DFT results

optB86b-vdW on r2SCAN geometries gives Ca diffusing by the vacancy mechanism in MoN (molybdenum mononitride) (space group Pnma, #62) (on Mo's site, paired with a vacancy of Mo, axes b < c < a) (remark: not checked against measurements; the perfect host can distort, which makes this less sure; a structure wasn't relaxed in its final electronic state) a solute-vacancy binding energy (positive if they attract) of 0.55 eV.
r²SCAN gives Nb diffusing by the vacancy mechanism in ScAl (space group Pm3̄m, #221) (on Sc's site, paired with a vacancy of Sc) (remark: not checked against measurements) a solute-vacancy binding energy (positive if they attract) of 0.17 eV.
RPBE on r2SCAN geometries gives Mg diffusing by the vacancy mechanism in Ti₅Si₃ (pentatitanium trisilicide) (space group P6₃/mcm, #193) (on Ti's site, paired with a vacancy of Ti) (remark: not checked against measurements; a structure wasn't relaxed in its final electronic state) a solute-vacancy binding energy (positive if they attract) of 0.18 eV.
RPBE on r2SCAN geometries gives Pt migration by the vacancy mechanism in Nb2N (space group P-31m) (on Nb's site, paired with a vacancy of Nb) (remark: not checked against measurements) a solute-vacancy binding energy (positive if they attract) of 0.27 eV.
r²SCAN gives Cd diffusing by the vacancy mechanism in AuAl₂ (purple gold) (space group Fm3̄m, #225) (on Al's site, paired with a vacancy of Al) (remark: not checked against measurements) a solute-vacancy binding energy (positive if they attract) of 0.11 eV.
RPBE on r2SCAN geometries predicts that Ge diffusing by the vacancy mechanism in RuSi (ruthenium monosilicide) (space group Pm3̄m, #221) (on Si's site, paired with a vacancy of Si) (remark: not checked against measurements) has a solute-vacancy binding energy (positive if they attract) of 0.05 eV.
r²SCAN predicts that Cr diffusing by the vacancy mechanism in RuAl (ruthenium aluminide) (space group Pm3̄m, #221) (on Ru's site, paired with a vacancy of Ru) (remark: not checked against measurements) has a solute-vacancy binding energy (positive if they attract) of 0.05 eV.
RPBE on r2SCAN geometries predicts that Ir diffusing by the vacancy mechanism in TiB₂ (titanium diboride) (space group P6/mmm, #191) (on Ti's site, paired with a vacancy of Ti) (remark: not checked against measurements; may not be converged with the cell's size) has a solute-vacancy binding energy (positive if they attract) of 0.85 eV.